Q: What does GGA-PBE give for zirconium niobium molybdenum nitride (ZrNb3Mo2N6) (space group P3m1, no. 156) (+2.4% isotropic strain within the (0001) plane)?
A: The a-axis length is 3.007 Å, the lattice constant c is 17.26 Å, the mass density is 7.939 g/cm3, the nearest-neighbor distance averaged over all atoms is 2.237 Å, the d_min(Nb–first shell) is 2.228 Å and the maximum first-shell bond length around niobium is 2.272 Å.